At the r²SCAN+rVV10 level, cubic Laves phase TaCr2 shows a modulus of rigidity (G) of 86 GPa and an E of 234 GPa.
According to r2SCAN, MgTe2O5 (Pbcn, orthorhombic) has a modulus of rigidity (G) of 40 GPa and an E of 99 GPa.
According to r2SCAN, ZrNi4As2 (P42/mnm, tetragonal) has a modulus of rigidity (G) of 72 GPa and an E of 192 GPa.
According to r2SCAN, CaAl2SiN4 (I-42m, tetragonal) has a modulus of rigidity (G) of 85 GPa and an E of 217 GPa.
According to r2SCAN, NbRhSb (F-43m, cubic) has a modulus of rigidity (G) of 46 GPa and an E of 127 GPa.
According to r²SCAN+rVV10, MgCd3S4 (Pmn21) has a modulus of rigidity (G) of 17 GPa and an E of 46 GPa.
At the r2SCAN level, SrGeSe2 (P21/c, monoclinic) shows a modulus of rigidity (G) of 10 GPa and an E of 25 GPa.
At the r2SCAN level, Ru3AlSi2 (P4/mmm, tetragonal) shows a modulus of rigidity (G) of 119 GPa and an E of 310 GPa.